With B3LYP-D4/C-PCM, we obtain for the transition state in the aqueous oxidation of the Si-B bond of SiH2(OH)-BH3⁻ (a cluster model of boron-doped silicon) by ClO⁻ (3 further explicit waters, etchant at 1 mol/L, one-step oxidation; at this point: Si-O forms, B-O forms, Si-B breaks and O-Cl breaks) (remark: continuum solvation is poor at so high a charge) a silicon–boron separation along the bond to the leaving group of 2.074 Å, an absolute value of the imaginary frequency of 360 cm-1, a r(Si–O, forming) of 1.895 Å and an angle between the forming bond and the leaving-group bond of 83 deg.